Simulation summary

## hexagonal Sc2Ni3Si (space group P6_3/mmc, #194)
hybrid DFT (HSE06) results
calculated band gap: 0.00 eV